First-principles data

Formula & Space group & Case & Functional & Remark & Result \\
\hline
AlBAs2 & R3m, no. 160 & -1% uniaxial strain along [1-100] & PBEsol on HSE06 bands with spin–orbit coupling & doubtful & electron mobility along the stress direction at room temperature 408.9 cm² V⁻¹ s⁻¹; 300 K hole mobility μp, avg. over crystal directions 637.3 cm² V⁻¹ s⁻¹; hole mobility parallel to the applied stress at room temperature 1109 cm² V⁻¹ s⁻¹; mean hole mobility transverse to the applied stress at room temperature 401.7 cm² V⁻¹ s⁻¹ \\
ordered Si0.5Sn0.5 & Imm2, no. 44 & -1.5% uniaxial strain along [001] & PBEsol on HSE06 bands with spin–orbit coupling & doubtful & electron mobility along the stress direction at room temperature 3401 cm² V⁻¹ s⁻¹ \\
2H-MoTe2 & P63/mmc & +0.5% uniaxial strain along [11-20] & PBEsol on HSE06 bands with spin–orbit coupling & - & electron mobility along the stress direction at room temperature 133.4 cm² V⁻¹ s⁻¹; average μe perpendicular to the stress direction at room temperature 146.7 cm² V⁻¹ s⁻¹; 300 K hole mobility μp, avg. over crystal directions 82.96 cm² V⁻¹ s⁻¹; hole mobility parallel to the applied stress at room temperature 102.8 cm² V⁻¹ s⁻¹; mean hole mobility transverse to the applied stress at room temperature 73.04 cm² V⁻¹ s⁻¹ \\